First-principles data

crystal & case & functional & remark & shortest Cl(adsorbate)–Zn(surface) bond length [angstrom] & d_max(Cl–Zn) to the surface [angstrom] & vertical distance above the highest heavy atom of the adsorbate-free surface [angstrom] \\
\hline
hydroxylated w-ZnO(0001) with a bridging OH coverage of 5.6 nm⁻² & Cl atom (bonded to 2 Zn of the surface; one of 2 alike) of reacted BCl3 (split into BCl (on O) and 2 × Cl (on Zn)), at a coverage of 0.92/nm² & r²SCAN+rVV10 & the slab has an unscreened polarization field; other products may be lower & 2.36 & 2.61 & 0.6 \\